Relaxed structures from a DFT study of these cases:
- HfCl4 adsorbed on a full inhibitor layer of phenylphosphonic acid (bound by PhPO3H2 + OH* → PC6H5O3* + H* + H2O; 3.3 per nm²) on amorphous HfO2 with 6.7 OH per nm²
- the reaction [C6H6O3P]* + HfCl4 → Cl* + [C6H6O3P]HfCl3* at a full inhibitor layer of phenylphosphonic acid (bound by PhPO3H2 + OH* → PC6H5O3* + H* + H2O; 3.3 per nm²) on amorphous HfO2 with 6.7 OH per nm²
- the reaction O-H* + HfCl4 → O-HfCl3* + HCl at a full inhibitor layer of phenylphosphonic acid (bound by PhPO3H2 + OH* → PC6H5O3* + H* + H2O; 3.3 per nm²) on amorphous HfO2 with 6.7 OH per nm²
- HfCl4 adsorbed on a full inhibitor layer of phenylphosphonic acid (bound by PhPO3H2 + OH* → PC6H5O3* + H* + H2O; 3.3 per nm²), less one molecule per cell, on amorphous HfO2 with 6.7 OH per nm²
- the reaction [C6H5O3P]H* + HfCl4 → [C6H5O3P]HfCl3* + HCl at a full inhibitor layer of phenylphosphonic acid (bound by PhPO3H2 + OH* → PC6H5O3* + H* + H2O; 3.3 per nm²), less one molecule per cell, on amorphous HfO2 with 6.7 OH per nm²
- the reaction HfCl4 → HfCl3* + Cl* at a full inhibitor layer of phenylphosphonic acid (bound by PhPO3H2 + OH* → PC6H5O3* + H* + H2O; 3.3 per nm²), less one molecule per cell, on amorphous HfO2 with 6.7 OH per nm²
- the reaction O-H* + HfCl4 → O-HfCl3* + HCl at a full inhibitor layer of phenylphosphonic acid (bound by PhPO3H2 + OH* → PC6H5O3* + H* + H2O; 3.3 per nm²), less one molecule per cell, on amorphous HfO2 with 6.7 OH per nm²

They can include metastable forms and reference structures, such as a clean host or a free molecule. Learned potentials proposed many of the starting structures, and made any amorphous part.

A slab (C18Cl4H29Hf29O69P3), relaxed in r2SCAN+rVV10 with the first 49 atoms held:
152
Lattice="11.0452 0 0 -0.3012 10.8186 0 0 0 30" pbc="T T F"
H 3.936 6.808 6
O 4.147 7.473 6.655
H 0.503 1.544 7.021
H 2.618 3.776 7.005
O 1.034 0.885 7.479
O 1.971 3.436 7.627
H 6.892 8.544 7.691
O 1.544 9.102 7.87
O 9.528 8.735 8.066
Hf 3.057 7.979 8.209
H 4.377 10.627 8.22
O 2.018 6.307 8.3
O 4.565 9.685 8.312
O 6.901 8.257 8.61
Hf -0.088 9.996 8.559
O 10.165 4.413 8.75
Hf 2.333 1.742 8.914
O 4.261 1.958 8.916
Hf 1.026 4.792 8.981
H 6.879 6.044 8.958
O 9.872 0.572 9.287
O 6.962 5.309 9.578
O 7.571 2.533 9.751
Hf 8.725 8.243 9.782
O 1.72 0.124 9.932
Hf 5.617 9.168 10.042
O 1.548 3.061 10.13
Hf 8.717 4.309 10.109
O 3.958 7.954 10.117
Hf 5.618 2.347 10.356
O 9.403 6.454 10.389
O 10.53 9.066 10.431
O 5.564 0.263 10.567
Hf 8.797 1.012 10.78
O 7.66 9.826 10.836
O 0.983 5.385 10.872
O 5.046 4.194 10.951
O 6.887 7.56 10.973
O 9.74 2.813 11.216
Hf 6.206 5.764 11.69
O 1.466 8.172 11.661
Hf 0.733 10.249 11.7
Hf -0.152 6.857 11.828
Hf 0.517 3.438 11.92
O 7.726 4.499 11.956
O 4.279 2.079 12.061
O 6.846 1.814 12.203
Hf 3.387 7.977 12.179
O 5.192 9.052 12.168
O 10.004 0.159 12.238
O 1.01 1.473 12.303
O 4.137 6.131 12.359
O 10.289 5.054 12.622
O 2.829 10.192 12.557
Hf 5.259 0.323 12.671
Hf 3.974 3.917 12.802
O 9.391 8.089 12.782
Hf 7.33 8.727 12.816
O 2.048 4.061 13.202
O 6.699 6.909 13.449
Hf 7.488 3.157 13.564
O 5.768 4.422 13.609
O 0.469 9.826 13.732
O 6.726 10.502 13.66
Hf 10.794 1.04 13.951
O 0.491 6.812 13.955
O 8.873 1.811 14.132
O -0.003 3.132 14.108
O 3.053 8.15 14.267
H 5.698 4.884 14.538
O 4.478 0.241 14.559
O 3.897 2.809 14.638
O 8.234 4.818 14.566
Hf 10.22 5.051 14.641
Hf 2.345 10.156 14.614
Hf 10.048 8.555 14.68
O 1.716 1.147 14.834
O 7.93 8.626 14.893
O 6.511 2.113 15.088
Hf 1.892 3.158 15.146
O 3.28 5.225 15.265
Hf 7.502 6.587 15.336
Hf 2.065 6.783 15.313
O 9.584 10.495 15.269
Hf 7.953 0.457 15.367
O 9.566 6.778 15.562
O 5.863 5.49 15.876
Hf 4.792 1.624 16.036
O 0.887 5.031 15.984
O 0.924 8.558 15.966
O 0.369 2.355 16.61
O 9.662 4.108 16.585
O 6.344 0.21 16.673
O 2.911 10.592 16.656
H 0.319 4.874 16.763
O 8.927 1.681 16.892
O 3.103 3.089 16.898
H 0.818 8.83 16.891
Hf 4.342 5.087 17.031
H 0.535 0.032 17.144
P 10.021 2.728 17.159
O 2.98 6.776 17.206
H 6.01 10.261 17.274
O 7.562 7.056 17.358
H 6.505 3.335 17.471
O 5.557 3.161 17.587
H 2.689 2.869 17.745
H 3.12 7.458 17.882
H 9.141 10.122 18.131
O 5.959 8.749 18.157
C 0.206 10.503 18.169
P 2.994 10.57 18.202
O 4.045 1.111 18.427
O 5.353 6.318 18.382
P 6.507 7.315 18.417
H 4.98 8.995 18.482
H 0.72 4.417 18.75
O 3.698 9.357 18.745
C 10.042 10.111 18.733
C 10.216 2.912 18.931
C 1.372 10.482 18.94
H 9 6.171 19.347
C 0.125 3.808 19.424
H 8.749 1.454 19.454
Cl 3.462 4.337 19.45
Hf 5.122 2.37 19.749
C 9.49 2.142 19.829
C 7.291 7.299 20.009
Cl 6.551 0.501 20.057
C 9.975 9.755 20.073
C 8.52 6.663 20.186
C 1.3 10.124 20.293
Cl 6.749 3.907 20.459
H 9.025 9.475 20.511
C 0.353 3.914 20.787
H 5.717 8.437 20.947
C 0.079 9.786 20.855
H 2.202 10.092 20.891
C 6.665 7.928 21.088
C 9.706 2.255 21.196
H 1.118 4.587 21.153
C 9.116 6.656 21.439
H 10.066 6.155 21.575
Cl 3.824 1.908 21.651
C 10.664 3.134 21.677
H 9.117 1.652 21.878
H 0.025 9.523 21.905
C 7.268 7.919 22.337
C 8.492 7.282 22.511
H 10.846 3.215 22.742
H 6.784 8.412 23.171
H 8.961 7.274 23.488

A slab (C18H29Hf28O69P3), relaxed in r2SCAN+rVV10 with the first 49 atoms held:
147
Lattice="11.0452 0 0 -0.3012 10.8186 0 0 0 30" pbc="T T F"
H 3.936 6.808 6
O 4.147 7.473 6.655
H 0.503 1.544 7.021
H 2.618 3.776 7.005
O 1.034 0.885 7.479
O 1.971 3.436 7.627
H 6.892 8.544 7.691
O 1.544 9.102 7.87
O 9.528 8.735 8.066
Hf 3.057 7.979 8.209
H 4.377 10.627 8.22
O 2.018 6.307 8.3
O 4.565 9.685 8.312
O 6.901 8.257 8.61
Hf -0.088 9.996 8.559
O 10.165 4.413 8.75
Hf 2.333 1.742 8.914
O 4.261 1.958 8.916
Hf 1.026 4.792 8.981
H 6.879 6.044 8.958
O 9.872 0.572 9.287
O 6.962 5.309 9.578
O 7.571 2.533 9.751
Hf 8.725 8.243 9.782
O 1.72 0.124 9.932
Hf 5.617 9.168 10.042
O 1.548 3.061 10.13
Hf 8.717 4.309 10.109
O 3.958 7.954 10.117
Hf 5.618 2.347 10.356
O 9.403 6.454 10.389
O 10.53 9.066 10.431
O 5.564 0.263 10.567
Hf 8.797 1.012 10.78
O 7.66 9.826 10.836
O 0.983 5.385 10.872
O 5.046 4.194 10.951
O 6.887 7.56 10.973
O 9.74 2.813 11.216
Hf 6.206 5.764 11.69
O 1.466 8.172 11.661
Hf 0.733 10.249 11.7
Hf -0.152 6.857 11.828
Hf 0.517 3.438 11.92
O 7.726 4.499 11.956
O 4.279 2.079 12.061
O 6.846 1.814 12.203
Hf 3.387 7.977 12.179
O 5.192 9.052 12.168
O 10.052 0.146 12.215
O 1.045 1.476 12.334
O 4.137 6.124 12.361
O 2.874 10.216 12.533
O 10.293 5.03 12.634
Hf 5.247 0.32 12.662
Hf 3.97 3.921 12.82
O 9.378 8.089 12.752
Hf 7.336 8.742 12.778
O 2.047 3.994 13.222
O 6.703 6.933 13.416
Hf 7.569 3.148 13.526
O 5.785 4.372 13.589
O 6.715 10.508 13.61
O 0.519 9.835 13.753
O 0.441 6.83 13.928
Hf 10.857 1.047 13.964
O 8.932 1.751 14.043
O 0.015 3.134 14.192
O 2.993 8.184 14.248
H 5.724 4.908 14.487
O 4.501 0.29 14.613
O 8.18 4.836 14.56
Hf 2.4 10.222 14.587
Hf 10.166 5.045 14.667
Hf 10.044 8.546 14.667
O 3.891 2.862 14.812
O 7.919 8.704 14.882
O 1.746 1.173 14.968
O 6.687 2.106 15.067
O 3.178 5.275 15.167
Hf 8.018 0.372 15.301
Hf 1.889 3.224 15.276
Hf 7.463 6.648 15.304
Hf 1.979 6.849 15.305
O 9.656 10.482 15.268
O 9.491 6.778 15.531
O 5.775 5.636 15.713
Hf 5.021 1.713 16.024
O 0.802 5.106 15.992
O 0.617 8.301 16.076
O 9.555 4.066 16.548
O 6.439 0.152 16.653
O 2.666 9.822 16.658
O 8.957 1.61 16.803
O 0.374 2.43 16.761
H 0.438 4.961 16.876
Hf 4.305 5.163 16.885
H 0.662 8.738 16.933
P 9.962 2.716 17.145
H 5.99 10.136 17.149
H 0.03 10.687 17.141
H 6.408 3.621 17.247
O 2.809 3.675 17.217
O 2.93 6.808 17.184
O 5.469 3.395 17.296
O 7.409 7.067 17.336
O 3.762 1.125 17.659
H 2.922 2.898 17.784
H 3.108 7.525 17.801
P 2.859 10.565 17.983
O 5.686 8.698 18.079
C 0.082 10.583 18.218
O 5.272 6.213 18.41
P 6.324 7.344 18.37
H 9.003 10.374 18.417
H 4.63 9.264 18.59
C 9.872 2.897 18.933
C 9.95 10.426 18.941
C 1.311 10.642 18.879
H 7.754 2.527 19.007
O 3.733 9.759 18.959
H 0.926 3.265 19.181
H 8.836 6.249 19.281
C 8.638 2.788 19.579
C -0.034 3.194 19.681
C 7.15 7.4 19.957
C 8.388 6.774 20.118
C 9.984 10.369 20.327
C 1.336 10.602 20.278
H 2.285 10.633 20.798
C 8.544 2.984 20.95
H 5.625 8.593 20.9
H 9.063 10.242 20.886
C 6.578 8.089 21.028
C 0.153 10.483 20.994
C 10.918 3.377 21.056
C 9.046 6.84 21.34
H 7.581 2.908 21.44
H 10.008 6.357 21.455
H 0.764 3.595 21.634
C 9.685 3.277 21.69
H 0.182 10.456 22.077
C 7.236 8.145 22.25
C 8.47 7.522 22.405
H 9.611 3.428 22.761
H 6.79 8.684 23.078
H 8.987 7.575 23.356

A slab (C18Cl3H28Hf29O69P3), relaxed in r2SCAN+rVV10 with the first 49 atoms held:
150
Lattice="11.0452 0 0 -0.3012 10.8186 0 0 0 30" pbc="T T F"
H 3.936 6.808 6
O 4.147 7.473 6.655
H 0.503 1.544 7.021
H 2.618 3.776 7.005
O 1.034 0.885 7.479
O 1.971 3.436 7.627
H 6.892 8.544 7.691
O 1.544 9.102 7.87
O 9.528 8.735 8.066
Hf 3.057 7.979 8.209
H 4.377 10.627 8.22
O 2.018 6.307 8.3
O 4.565 9.685 8.312
O 6.901 8.257 8.61
Hf -0.088 9.996 8.559
O 10.165 4.413 8.75
Hf 2.333 1.742 8.914
O 4.261 1.958 8.916
Hf 1.026 4.792 8.981
H 6.879 6.044 8.958
O 9.872 0.572 9.287
O 6.962 5.309 9.578
O 7.571 2.533 9.751
Hf 8.725 8.243 9.782
O 1.72 0.124 9.932
Hf 5.617 9.168 10.042
O 1.548 3.061 10.13
Hf 8.717 4.309 10.109
O 3.958 7.954 10.117
Hf 5.618 2.347 10.356
O 9.403 6.454 10.389
O 10.53 9.066 10.431
O 5.564 0.263 10.567
Hf 8.797 1.012 10.78
O 7.66 9.826 10.836
O 0.983 5.385 10.872
O 5.046 4.194 10.951
O 6.887 7.56 10.973
O 9.74 2.813 11.216
Hf 6.206 5.764 11.69
O 1.466 8.172 11.661
Hf 0.733 10.249 11.7
Hf -0.152 6.857 11.828
Hf 0.517 3.438 11.92
O 7.726 4.499 11.956
O 4.279 2.079 12.061
O 6.846 1.814 12.203
Hf 3.387 7.977 12.179
O 5.192 9.052 12.168
O 10.047 0.162 12.22
O 1.05 1.474 12.346
O 4.137 6.124 12.352
O 2.872 10.217 12.52
Hf 5.264 0.323 12.649
O 10.294 5.026 12.62
Hf 3.96 3.928 12.813
O 9.369 8.092 12.757
Hf 7.326 8.727 12.802
O 2.042 4 13.231
O 6.688 6.919 13.436
Hf 7.548 3.165 13.527
O 5.774 4.378 13.592
O 6.717 10.509 13.633
O 0.505 9.84 13.751
O 0.444 6.826 13.927
Hf 10.85 1.054 13.97
O 8.911 1.772 14.067
O 0.018 3.128 14.201
O 2.978 8.174 14.217
O 8.193 4.843 14.525
H 5.711 4.873 14.525
O 4.496 0.314 14.586
Hf 2.39 10.216 14.552
Hf 10.185 5.045 14.65
Hf 10.024 8.543 14.677
O 3.902 2.886 14.792
O 7.902 8.667 14.904
O 1.746 1.163 15.003
O 6.636 2.154 15.093
O 3.184 5.303 15.188
Hf 8.015 0.405 15.319
Hf 1.894 3.22 15.325
Hf 7.463 6.592 15.329
Hf 1.973 6.872 15.319
O 9.627 10.489 15.258
O 9.495 6.767 15.518
O 5.796 5.522 15.784
Hf 4.976 1.698 15.982
O 0.815 5.109 16.004
O 0.618 8.335 16.065
O 9.548 4.087 16.498
O 2.889 9.693 16.51
O 6.414 0.21 16.663
O 8.942 1.629 16.829
O 0.344 2.457 16.791
H 0.379 4.993 16.861
Hf 4.243 5.161 16.931
H 0.587 8.736 16.947
H 6.011 10.161 17.102
P 9.927 2.761 17.156
O 2.885 3.499 17.19
O 2.928 6.808 17.195
H 0.476 0.26 17.255
O 7.59 6.931 17.406
O 5.259 3.251 17.586
O 3.618 0.94 17.729
O 5.873 8.638 17.826
H 3.02 7.409 17.942
P 2.929 10.235 17.936
H 6.137 3.29 17.994
C 0.151 10.454 18.14
P 6.446 7.285 18.335
H 4.966 9.006 18.307
H 9.068 10.554 18.322
O 5.349 6.228 18.352
C 1.338 9.973 18.7
C 9.983 10.163 18.75
O 3.906 9.521 18.829
C 9.798 3.039 18.924
H 0.347 4.501 18.939
Hf 3.457 2.677 18.983
H 8.192 1.649 19.249
C 10.638 3.98 19.523
C 8.863 2.367 19.708
Cl 3.229 4.922 19.816
C 1.296 9.191 19.862
C 9.947 9.411 19.918
H 8.331 5.812 19.987
C 7.006 7.517 20.01
Cl 1.801 1.764 20.347
Cl 5.329 1.993 20.308
H 2.22 8.829 20.293
H 5.786 9.271 20.343
H 9.002 9.213 20.404
C 0.079 8.917 20.465
C 7.925 6.629 20.574
C 6.496 8.573 20.771
C 10.571 4.221 20.886
C 8.789 2.611 21.075
H 0.212 4.927 21.338
H 0.048 8.323 21.371
H 8.056 2.084 21.674
C 9.651 3.526 21.665
C 8.336 6.81 21.888
C 6.91 8.743 22.086
H 9.054 6.126 22.319
C 7.832 7.864 22.643
H 9.607 3.696 22.735
H 6.515 9.566 22.668
H 8.16 8.001 23.666

A slab (C18H29Hf28O69P3), relaxed in r2SCAN+rVV10 with the first 49 atoms held:
147
Lattice="11.0452 0 0 -0.3012 10.8186 0 0 0 30" pbc="T T F"
H 3.936 6.808 6
O 4.147 7.473 6.655
H 0.503 1.544 7.021
H 2.618 3.776 7.005
O 1.034 0.885 7.479
O 1.971 3.436 7.627
H 6.892 8.544 7.691
O 1.544 9.102 7.87
O 9.528 8.735 8.066
Hf 3.057 7.979 8.209
H 4.377 10.627 8.22
O 2.018 6.307 8.3
O 4.565 9.685 8.312
O 6.901 8.257 8.61
Hf -0.088 9.996 8.559
O 10.165 4.413 8.75
Hf 2.333 1.742 8.914
O 4.261 1.958 8.916
Hf 1.026 4.792 8.981
H 6.879 6.044 8.958
O 9.872 0.572 9.287
O 6.962 5.309 9.578
O 7.571 2.533 9.751
Hf 8.725 8.243 9.782
O 1.72 0.124 9.932
Hf 5.617 9.168 10.042
O 1.548 3.061 10.13
Hf 8.717 4.309 10.109
O 3.958 7.954 10.117
Hf 5.618 2.347 10.356
O 9.403 6.454 10.389
O 10.53 9.066 10.431
O 5.564 0.263 10.567
Hf 8.797 1.012 10.78
O 7.66 9.826 10.836
O 0.983 5.385 10.872
O 5.046 4.194 10.951
O 6.887 7.56 10.973
O 9.74 2.813 11.216
Hf 6.206 5.764 11.69
O 1.466 8.172 11.661
Hf 0.733 10.249 11.7
Hf -0.152 6.857 11.828
Hf 0.517 3.438 11.92
O 7.726 4.499 11.956
O 4.279 2.079 12.061
O 6.846 1.814 12.203
Hf 3.387 7.977 12.179
O 5.192 9.052 12.168
O 10.039 0.142 12.219
O 1.033 1.475 12.334
O 4.13 6.131 12.355
O 2.864 10.217 12.538
O 10.295 5.035 12.632
Hf 5.248 0.327 12.66
Hf 3.994 3.934 12.819
O 9.374 8.088 12.755
Hf 7.33 8.744 12.777
O 2.046 3.986 13.247
O 6.697 6.935 13.427
Hf 7.493 3.186 13.534
O 5.768 4.348 13.569
O 6.708 10.504 13.621
O 0.507 9.833 13.749
O 0.44 6.833 13.93
Hf 10.822 1.052 13.953
O 8.901 1.77 14.051
O -0.003 3.132 14.189
O 2.989 8.184 14.254
O 4.488 0.297 14.61
O 8.186 4.853 14.566
Hf 2.389 10.222 14.586
Hf 10.167 5.038 14.658
Hf 10.044 8.56 14.662
H 5.666 5.085 14.793
O 3.868 2.862 14.868
O 7.923 8.695 14.883
O 1.719 1.162 14.969
O 6.667 2.112 15.101
O 3.19 5.301 15.186
Hf 8.003 0.401 15.305
Hf 1.869 3.207 15.27
Hf 7.496 6.664 15.297
Hf 1.964 6.859 15.308
O 9.637 10.493 15.266
O 9.504 6.787 15.537
O 5.76 5.599 15.7
Hf 5.004 1.696 16.038
O 0.801 5.1 15.982
O 0.627 8.332 16.069
O 9.553 4.081 16.571
O 6.423 0.141 16.666
O 2.699 9.822 16.662
O 8.934 1.625 16.819
O 0.354 2.424 16.758
H 0.427 4.955 16.863
Hf 4.225 5.131 16.915
H 0.653 8.758 16.933
H 5.977 10.115 17.141
H 0.038 10.748 17.11
P 9.949 2.723 17.155
O 2.873 6.782 17.221
O 5.414 3.389 17.326
H 6.353 3.618 17.305
O 2.747 3.69 17.26
O 7.369 7.025 17.323
O 3.711 1.148 17.677
H 2.893 2.888 17.787
H 3.056 7.497 17.838
P 2.847 10.57 17.989
O 5.662 8.673 18.077
C 0.069 10.575 18.178
H 8.987 10.359 18.324
O 5.24 6.187 18.387
P 6.292 7.32 18.362
H 4.606 9.285 18.606
C 9.879 2.874 18.949
C 9.924 10.372 18.867
C 1.285 10.587 18.866
H 7.768 2.475 19.049
O 3.738 9.793 18.979
H 0.932 3.259 19.173
H 8.764 6.139 19.288
C 8.659 2.729 19.613
C -0.018 3.16 19.688
C 7.116 7.352 19.949
C 8.328 6.68 20.12
C 9.931 10.22 20.247
C 1.284 10.452 20.259
H 9.001 10.055 20.778
H 2.222 10.447 20.797
H 5.628 8.6 20.879
C 0.088 10.285 20.942
C 8.588 2.876 20.992
C 6.56 8.062 21.015
C -0.087 3.294 21.07
C 8.975 6.72 21.348
H 7.635 2.77 21.496
H 9.917 6.2 21.472
H 0.813 3.499 21.637
C 9.739 3.154 21.722
H 0.096 10.18 22.021
C 7.208 8.092 22.243
C 8.416 7.422 22.409
H 9.684 3.26 22.799
H 6.774 8.644 23.068
H 8.923 7.452 23.366

A slab (C18Cl4H29Hf29O69P3), relaxed in r2SCAN+rVV10 with the first 49 atoms held:
152
Lattice="11.0452 0 0 -0.3012 10.8186 0 0 0 30" pbc="T T F"
H 3.936 6.808 6
O 4.147 7.473 6.655
H 0.503 1.544 7.021
H 2.618 3.776 7.005
O 1.034 0.885 7.479
O 1.971 3.436 7.627
H 6.892 8.544 7.691
O 1.544 9.102 7.87
O 9.528 8.735 8.066
Hf 3.057 7.979 8.209
H 4.377 10.627 8.22
O 2.018 6.307 8.3
O 4.565 9.685 8.312
O 6.901 8.257 8.61
Hf -0.088 9.996 8.559
O 10.165 4.413 8.75
Hf 2.333 1.742 8.914
O 4.261 1.958 8.916
Hf 1.026 4.792 8.981
H 6.879 6.044 8.958
O 9.872 0.572 9.287
O 6.962 5.309 9.578
O 7.571 2.533 9.751
Hf 8.725 8.243 9.782
O 1.72 0.124 9.932
Hf 5.617 9.168 10.042
O 1.548 3.061 10.13
Hf 8.717 4.309 10.109
O 3.958 7.954 10.117
Hf 5.618 2.347 10.356
O 9.403 6.454 10.389
O 10.53 9.066 10.431
O 5.564 0.263 10.567
Hf 8.797 1.012 10.78
O 7.66 9.826 10.836
O 0.983 5.385 10.872
O 5.046 4.194 10.951
O 6.887 7.56 10.973
O 9.74 2.813 11.216
Hf 6.206 5.764 11.69
O 1.466 8.172 11.661
Hf 0.733 10.249 11.7
Hf -0.152 6.857 11.828
Hf 0.517 3.438 11.92
O 7.726 4.499 11.956
O 4.279 2.079 12.061
O 6.846 1.814 12.203
Hf 3.387 7.977 12.179
O 5.192 9.052 12.168
O 10.02 0.105 12.204
O 0.993 1.448 12.302
O 4.154 6.127 12.341
O 2.914 10.227 12.547
O 10.317 5.049 12.642
Hf 5.262 0.357 12.704
Hf 3.987 4.011 12.69
O 9.359 8.066 12.75
Hf 7.324 8.713 12.777
O 2.104 3.724 13.248
O 6.673 6.883 13.399
Hf 7.399 3.15 13.609
O 6.702 10.455 13.634
O 5.623 4.152 13.68
O 0.532 9.818 13.762
Hf 10.767 1.016 13.917
O 8.86 1.728 14.049
O 0.429 6.853 13.971
O -0.082 3.122 14.145
O 2.984 8.165 14.208
O 8.116 4.832 14.577
Hf 2.446 10.31 14.564
O 4.448 0.556 14.667
Hf 10.121 5.048 14.671
Hf 10.038 8.513 14.678
H 4.907 6.617 14.827
O 1.666 1.178 14.923
O 7.884 8.623 14.904
O 3.059 5.287 15.022
O 6.648 1.922 15.097
Hf 1.736 3.178 15.246
O 9.627 10.444 15.231
Hf 7.996 0.333 15.316
Hf 7.416 6.612 15.308
Hf 1.953 6.956 15.404
O 9.434 6.749 15.528
O 5.343 6.455 15.676
O 3.627 3.005 15.975
O 0.794 5.09 16.006
O 0.435 8.182 16.206
Hf 5.171 1.728 16.422
O 9.554 4.045 16.538
O 2.695 9.448 16.46
O 5.889 3.79 16.647
Hf 4.205 4.966 16.661
O 6.499 0.028 16.766
O 9.063 1.576 16.819
O 0.446 2.53 16.796
H 0.326 5.01 16.852
H 0.469 8.708 17.019
H 6.7 3.958 17.141
H 0.476 0.103 17.173
P 9.994 2.729 17.186
O 2.897 6.594 17.228
H 6.09 10.029 17.278
O 7.391 6.324 17.372
O 3.687 0.72 17.539
P 2.913 10.124 17.841
O 5.811 8.17 17.959
H 2.921 6.996 18.105
C 0.178 10.459 18.154
H 2.91 3.184 18.3
H 9.095 10.543 18.339
O 3.281 4.074 18.367
P 6.391 6.843 18.409
H 4.731 8.765 18.362
O 5.278 5.723 18.557
O 3.861 9.311 18.721
C 1.382 10.074 18.755
C 10.02 10.249 18.816
Cl 5.729 2.296 19.045
C 9.988 2.915 18.963
H 0.692 4.194 18.993
H 8.281 1.658 19.276
H 8.92 5.848 19.497
C -0.088 3.715 19.578
C 9.026 2.283 19.747
C 7.212 7.074 19.966
C 1.367 9.528 20.043
Hf 4.426 4.335 20.131
C 10.01 9.701 20.092
C 8.442 6.477 20.24
H 2.295 9.225 20.508
H 9.069 9.542 20.605
H 5.64 8.356 20.704
C 0.161 9.358 20.709
Cl 3.124 6.241 20.765
C 6.592 7.885 20.923
C -0.086 3.874 20.955
C 9.021 2.454 21.125
Cl 3.076 2.727 21.189
H 0.687 4.473 21.42
C 9.044 6.69 21.473
H 8.257 1.972 21.722
C 9.988 3.246 21.729
Cl 6.164 4.456 21.707
H 10.003 6.235 21.682
H 0.157 8.936 21.707
C 7.193 8.076 22.157
C 8.418 7.476 22.432
H 9.988 3.376 22.805
H 6.707 8.692 22.903
H 8.888 7.627 23.396

A slab (C18H29Hf28O69P3), relaxed in r2SCAN+rVV10 with the first 49 atoms held:
147
Lattice="11.0452 0 0 -0.3012 10.8186 0 0 0 30" pbc="T T F"
H 3.936 6.808 6
O 4.147 7.473 6.655
H 0.503 1.544 7.021
H 2.618 3.776 7.005
O 1.034 0.885 7.479
O 1.971 3.436 7.627
H 6.892 8.544 7.691
O 1.544 9.102 7.87
O 9.528 8.735 8.066
Hf 3.057 7.979 8.209
H 4.377 10.627 8.22
O 2.018 6.307 8.3
O 4.565 9.685 8.312
O 6.901 8.257 8.61
Hf -0.088 9.996 8.559
O 10.165 4.413 8.75
Hf 2.333 1.742 8.914
O 4.261 1.958 8.916
Hf 1.026 4.792 8.981
H 6.879 6.044 8.958
O 9.872 0.572 9.287
O 6.962 5.309 9.578
O 7.571 2.533 9.751
Hf 8.725 8.243 9.782
O 1.72 0.124 9.932
Hf 5.617 9.168 10.042
O 1.548 3.061 10.13
Hf 8.717 4.309 10.109
O 3.958 7.954 10.117
Hf 5.618 2.347 10.356
O 9.403 6.454 10.389
O 10.53 9.066 10.431
O 5.564 0.263 10.567
Hf 8.797 1.012 10.78
O 7.66 9.826 10.836
O 0.983 5.385 10.872
O 5.046 4.194 10.951
O 6.887 7.56 10.973
O 9.74 2.813 11.216
Hf 6.206 5.764 11.69
O 1.466 8.172 11.661
Hf 0.733 10.249 11.7
Hf -0.152 6.857 11.828
Hf 0.517 3.438 11.92
O 7.726 4.499 11.956
O 4.279 2.079 12.061
O 6.846 1.814 12.203
Hf 3.387 7.977 12.179
O 5.192 9.052 12.168
O 10.037 0.144 12.227
O 1.027 1.474 12.331
O 4.145 6.129 12.357
O 2.872 10.217 12.482
Hf 5.277 0.333 12.647
O 10.301 5.053 12.648
Hf 3.999 3.931 12.813
O 9.375 8.079 12.76
Hf 7.348 8.758 12.766
O 2.056 3.983 13.233
O 6.684 6.95 13.431
Hf 7.515 3.178 13.546
O 5.778 4.343 13.57
O 6.726 10.513 13.601
O 0.506 9.83 13.764
Hf 10.83 1.059 13.971
O 0.41 6.851 13.996
O 8.912 1.758 14.064
O -0.011 3.159 14.178
O 2.942 8.177 14.224
Hf 2.404 10.278 14.504
O 4.513 0.318 14.579
O 8.171 4.849 14.584
Hf 10.152 5.065 14.677
Hf 10.038 8.551 14.692
H 5.705 4.976 14.777
O 1.755 1.209 14.919
O 3.887 2.914 14.882
O 7.922 8.73 14.862
O 6.68 2.09 15.096
O 3.115 5.31 15.233
Hf 8.015 0.366 15.311
Hf 1.861 3.247 15.26
Hf 7.417 6.692 15.285
O 9.662 10.494 15.29
Hf 1.957 6.931 15.4
O 9.406 6.785 15.572
O 5.774 5.502 15.711
Hf 5.005 1.704 16.028
O 0.772 5.127 16.032
O 0.46 8.199 16.226
O 2.597 9.679 16.468
O 9.553 4.068 16.637
O 6.421 0.12 16.659
O 0.328 2.373 16.681
O 8.907 1.606 16.828
H 0.325 4.961 16.878
Hf 4.23 5.082 16.913
H 0.617 8.809 16.957
P 9.948 2.683 17.16
O 6.94 7.469 17.177
H 5.826 10.18 17.18
O 2.749 3.633 17.265
O 3.037 6.822 17.253
H 0.554 0.105 17.375
O 5.384 3.321 17.386
H 6.322 3.533 17.466
O 3.766 0.915 17.567
H 2.885 2.832 17.792
H 3.324 7.569 17.804
P 3.056 10.266 17.821
H 9.318 6.968 17.896
O 4.145 9.406 18.399
C 0.346 10.473 18.359
O 5.372 5.963 18.454
P 6.5 6.997 18.561
H 9.275 10.457 18.689
C 9.199 6.565 18.894
C 1.609 10.162 18.877
C 9.993 2.649 18.965
H 1.067 2.94 19.079
H 5.273 8.723 19.098
C 10.247 10.222 19.106
H 7.887 2.263 19.171
H 0.266 6.402 19.228
C 7.925 6.383 19.436
O 6.061 8.194 19.452
C 0.164 2.739 19.643
C 10.322 6.242 19.644
C 8.833 2.372 19.691
C 1.71 9.633 20.166
C 10.355 9.692 20.386
H 2.687 9.377 20.561
C 7.783 5.863 20.724
C 10.178 5.742 20.931
C 0.564 9.413 20.919
C 0.227 2.525 21.013
H 9.461 9.487 20.962
C 8.894 2.168 21.063
H 6.794 5.724 21.146
H 1.183 2.568 21.522
H 0.01 5.494 21.516
C 8.91 5.544 21.467
H 7.988 1.939 21.613
C 10.115 2.232 21.724
H 0.647 8.997 21.916
H 8.801 5.138 22.466
H 10.165 2.045 22.791
